ordered Mg0.75Zn0.25O (space group Pm-3m, #221), neutral Zn on the Mg site, 32-atom supercell, referenced to the pure elements by PBE => formation energy 2.88 eV
N2SiZn (space group R3m, #160) by PBE => lowest zone-center optical phonon frequency (negative if imaginary) 165.6 1/cm
PtGe2 (platinum germanide) (space group Pnnm, #58), neutral Pt vacancy, 24-atom cell, Pt-rich growth conditions by PBE (remark: doubtful: it includes the strain energy of another functional's geometry) => formation energy 2.02 eV
MgY2C2 (magnesium yttrium carbide) (space group P-6m2, #187), Au-for-Mg substitution, substitution level 1/7 by r2SCAN (remark: doubtful: it includes the strain energy of another functional's geometry) => energy of substitution 0.77 eV
GeTe, isolated sheet by HSE06 => ionization potential 4.23 eV
(110) B2 CoHf surface, thickness t = 13.2 Å by r2SCAN (remark: not the ground state; doubtful) => net magnetization 0.32 μB/atom
ordered Hf0.75Zr0.25STe (space group Cm, #8) by PBE+D3(BJ) => formation enthalpy -1.24 eV/atom
(100) ordered Hf0.5Zr0.5Se2 surface (space group I-4m2, #119), thickness t = 10.5 Å by PBEsol => surface formation energy 0.31 J m-2
W2MoSi6 (tungsten molybdenum silicide) (space group C222, #21), (001) surface, thickness t = 13.3 Å by PBE => work function Φ 4.27 eV
Ti7C2N5 (space group C2/m), (100) surface, 9.4 Å film by PBE => work function Φ 3.00 eV
AsClO4Y4 (space group P2/m, #10) by PBE (remark: doubtful) => average ε_∞ 5.726, long-wavelength index of refraction (isotropic average) 2.393
Bi3Sb (space group Fm-3m) by r2SCAN+SOC (remark: doubtful: it includes the strain energy of another functional's geometry) => enthalpy of mixing ΔH_mix with respect to pure Im-3m antimony and Im-3m bismuth 1.808 meV/atom
W4Mo3 (space group I4/mmm), (101) surface, 9.3 Å film by EAM (force field) => surface formation energy 2.86 J m-2
α-GeSe (space group Pnma, #62), isolated sheet, 4-layer-thick film by LDA => cleaving energy 0.46 J m-2
luzonite-type In0.25Ga0.75P (space group P-43m, #215) by PBE => formation enthalpy -0.35 eV/atom
B2InN3 (space group P6_3/mcm, #193) by HSE06@PBE => calculated bandgap energy 3.42 eV